Ni₃PtFe₃Mn (Imm2); DFT-HSE06; magnetic moment 2.00 μB/atom
RhSr₂BaO₅(100) (Immm), 3.8 Å film; DFT-PBEsol; magnetic moment 0.11 μB/atom
CrGa₂ScO₆ (R3); DFT-HSE06; magnetic moment 0.30 μB/atom
FeLa(112̄0) (R3̄m), 7.9 Å film; DFT-r2SCAN; magnetic moment 0.93 μB/atom
NiCo₃La₄O₁₀ (P1̄); DFT-r2SCAN; magnetic moment 0.39 μB/atom
CsMnInCl6 (P312); vdW-DF2; magnetic moment 0.56 μB/atom
Pd₈MnV₂(001) (C2/m), 11.7 Å film; DFT (LDA); magnetic moment 0.62 μB/atom
Ba2SrFe2PbO9 (P-3m1); LAK; magnetic moment 0.53 μB/atom